Ru2Fe4Co5Ni (I4/mmm)
functional: DFT (PBEsol)
remark: doubtful: the cell and its end members may not have kept one structure
formation energy referenced to the P4/mmm phases of RuFe₂Ni₃ and RuFe₂Co₃: -14.45 meV/atom